DFT results

## YTaO4 (Cmc21)
r2SCAN meta-GGA results
hole mass (along a): 1.6 m_e
hole mass (along c): 3.4 m_e
hole mass (along b): 19 m_e

## Nd2USe5 (Pnma, #62)
r²SCAN+rVV10 results
sizes of spin moments without 4f moments (with spin-orbit coupling, U): 1.87 μB
net spin moment without 4f moments (with spin-orbit coupling): 0.08 μB per formula unit

## La3Fe3Ga (Cmcm)
r2SCAN meta-GGA results
formation energy: 0.00 eV per atom

## EuGa2Se2S2 (Cccm, #66)
r²SCAN+rVV10 results
electron density of states mass: 0.42 m_e
effective density of conduction states at 300 K: 6.9e+18 per cm³
distance to the next conduction band of its spin: 0.68 eV
hole density of states mass: 34 m_e
effective density of valence states at 300 K: 5e+21 per cm³
distance to the next valence band of its spin: 0.00 eV

## Ba3Ge6O9N4 (P3, #143)
r2SCAN meta-GGA results
mean Bader basin volume (Ba): 25.7 Å³
mean Bader basin volume (Ge): 8.3 Å³
mean Bader basin volume (O): 17.1 Å³
mean Bader basin volume (N): 15.7 Å³

## Cs2HgSnCl6 (Fm-3m, #225)
r²SCAN+rVV10 results
computed least direct gap with spin-orbit coupling: 1.53 eV

## Y4InSe3 (I4/mmm, #139)
r²SCAN+rVV10 results
shear modulus: 44.4 GPa
Young's modulus: 111 GPa
Poisson ratio: 0.25
density: 5.82 g/cm³
hydrostatic bulk modulus: 73.6 GPa
universal anisotropy index: 1.3

## AgCoCrF6 (P-31c, #163)
r²SCAN+U shifted to the HSE06 gap results
refractive index at 589 nm (across c): 1.59
refractive index at 589 nm (along c): 1.57

## Sr(N3)F (P21/m, #11)
r2SCAN meta-GGA results
mean Bader basin volume (Sr): 17.1 Å³
mean Bader basin volume (N): 13.4 Å³
mean Bader basin volume (F): 14.9 Å³

## TlPuV2O8 (C2/m)
r²SCAN+U results
formation energy: -2.36 eV per atom

## Pd2Pt8Cu (C2/m, #12)
r2SCAN meta-GGA results
mean Bader charge (Pd): 0.13 e
mean Bader charge (Pt): -0.09 e
mean Bader charge (Cu): 0.47 e

## ZrIrP (P21/m, #11)
r2SCAN meta-GGA results
computed band gap: 0.00 eV

## FeNi2Pt3 (Cmmm, #65)
r2SCAN meta-GGA results
states at the Fermi level per eV per atom of its element (Fe 3d): 0.37
states at the Fermi level per eV per atom of its element (Ni 3d): 1.15
states at the Fermi level per eV per atom of its element (Pt 5d): 0.41

## thortveitite (Sc2Si2O7) (C2/m, #12)
r2SCAN meta-GGA results
mean Bader charge (Sc): 2.17 e
mean Bader charge (Si): 3.34 e
mean Bader charge (O): -1.57 e

## ScRh3B (Pm-3m, #221)
r2SCAN meta-GGA results
remark: metallic, and in good metals electrons carry most of the heat
electronic thermal conductivity by Wiedemann Franz at 300 K: 26 W/(m K)
bulk over shear modulus: 2.06
longitudinal sound speed: 6.32 km/s
transverse sound speed: 3.43 km/s
mean sound speed: 3.83 km/s
Debye temperature: 476 K
minimum lattice thermal conductivity: 1.3 W/(m K)

## Ba2CuAlF9 (P21, #4)
r2SCAN meta-GGA results
density: 4.91 g/cm³

## Ce2MgN2Se2 (C2/m, #12)
r2SCAN meta-GGA results
mean Bader basin volume (Ce): 18.1 Å³
mean Bader basin volume (Mg): 5.5 Å³
mean Bader basin volume (N): 14.1 Å³
mean Bader basin volume (Se): 31.4 Å³

## Ca3Ir2Zn (R-3c, #167)
r2SCAN meta-GGA results
electrons per atom (filled shells, Ir 5d): 8.7
band centre from the Fermi level (filled shells, Ir 5d): -2.01 eV
electrons per atom (filled shells, Zn 3d): 10
band centre from the Fermi level (filled shells, Zn 3d): -7.25 eV

## Mg2Pd5As (Pbam, #55)
r2SCAN meta-GGA results
absorption of a small sphere in water (400 to 700 nm): 18 μm²/μm³
absorption of a small sphere in water (700 to 1350 nm): 4.7 μm²/μm³

## TlPbAs3S6 (Fdd2)
r2SCAN meta-GGA results
electron effective mass: 0.81 electron masses

## Ca2PdPt2 (C2/c, #15)
r2SCAN meta-GGA results
nearest neighbours (Pt–Pt): 2.63 Å
nearest neighbours (Pd–Pt): 2.65 Å
nearest neighbours (Ca–Pt): 2.93 Å

## CaOs2P2 (I4/mmm, #139)
r2SCAN meta-GGA results
states at the Fermi level: 0.26 per eV per atom

## C8H6Br2O (P212121, #19)
r²SCAN+rVV10 results
electrons per atom (filled shells, C 2p): 2.7
band centre from the valence band top (filled shells, C 2p): -4.41 eV
electrons per atom (filled shells, H 1s): 0.7
band centre from the valence band top (filled shells, H 1s): -5.29 eV
electrons per atom (filled shells, O 2p): 4.6
band centre from the valence band top (filled shells, O 2p): -3.00 eV

## K2La2SnS6 (C2/m)
r²SCAN+rVV10 results
nearest neighbours (Sn–S): 2.57 Å
nearest neighbours (La–S): 2.87 Å
nearest neighbours (K–S): 3.18 Å